## trigonal lithium niobate, Ni substituting for Li
DD-RSH-CAM results
remark: a further charge may be stable; this method missed its lab check
highest stable charge: 3 e
lowest stable charge: -1 e

## nitrided GeO2/Ge(001), model's 80 Ge atoms bonded to four Ge in the Ge in a stack
PBEsol on HSE06 geometries results
remark: atoms' shifts narrowly missed their lab check; one small model of the interface
mean initial-state Ge 2p binding-energy shift (relative to the mean line inside the Ge): -0.02 eV
lowest initial-state Ge 2p binding-energy shift (relative to the mean line inside the Ge): -0.21 eV
highest initial-state Ge 2p binding-energy shift (relative to the mean line inside the Ge): 0.09 eV

## Hf0.5Zr0.5O2:Al,Ta (3.12 and 3.12 cat%, respectively) in the monoclinic P21/c phase, no applied stress, one SQS realization with cell contents Hf15Zr15AlTaO64
r²SCAN results
mean static permittivity (at fixed strain): 19.2
lowest principal static permittivity (at fixed strain): 15.9
middle principal static permittivity (at fixed strain): 19.9
highest principal static permittivity (at fixed strain): 21.7

## one Mn atom on free-standing pristine monolayer 1T-HfS2, at the transition state for passing through
r²SCAN+rVV10 results
deformation energy of the sheet: 3.27 eV